Simulation summary

| Compound | Symmetry | System | Functional | Remark | Result |
|---|---|---|---|---|---|
| tetragonal HfO2 | P4_2/nmc | substitutional barium impurity at the hafnium site | DD-RSH-CAM | this charge state isn't settled | distance from the Ba atom to its nearest neighbour, O (charge 0) 2.49 Å; displacement of the Ba atom from the lattice site (charge 0) 0.18 Å; distance from the Ba atom to its nearest neighbour, O (charge -2) 2.47 Å; displacement of the Ba atom from the lattice site (charge -2) 0.00 Å; distance from the Ba atom to its nearest neighbour, O (charge -4) 2.45 Å; displacement of the Ba atom from the lattice site (charge -4) 0.03 Å |
| HfZrO4 | Cmmm | Ba on Hf's site | r²SCAN | this charge state isn't settled | distance from the Ba atom to its nearest neighbour, O (charge -2) 2.40 Å; displacement of the Ba atom from the lattice site (charge -2) 0.36 Å |